Computed values

Ga2AlPSb2 (Imm2) by PET-OMat-S (machine-learned potential) → softest optical mode frequency at q = 0 (negative if unstable) 53.93 1/cm
rutile SnO2 (P42/mnm), +3% biaxial strain in the (001) plane, other dimensions held by PW91 → softest optical mode frequency at q = 0 (negative if unstable) 106.6 1/cm
In2SeS (R3m) by LDA → softest optical mode frequency at q = 0 (negative if unstable) 42.85 1/cm
CuAlTe2 (P3m1), at 4 GPa by LDA → softest optical mode frequency at q = 0 (negative if unstable) 18.43 1/cm
Sc3Y2N5 (C2/m, no. 12) by MACE-MPA-0 (machine-learned potential) → softest optical mode frequency at q = 0 (negative if unstable) 149.9 1/cm
CdZn3S3Se (Cm, no. 8), biaxially strained by +1.6% in the (001) plane by PBE → softest optical mode frequency at q = 0 (negative if unstable) 53.73 1/cm, average electronic part of the relative permittivity 6.291, direction-averaged n(0) 2.508
CuAu-type InGaAs2 by r2SCAN → softest optical mode frequency at q = 0 (negative if unstable) 70.88 1/cm
CaVS3 (P4mm, no. 99) by SevenNet-0 (machine-learned potential) (remark: doubtful: it relaxed to a cell whose proportions differ from the given one's by over 8%) → softest optical mode frequency at q = 0 (negative if unstable) 69.15 1/cm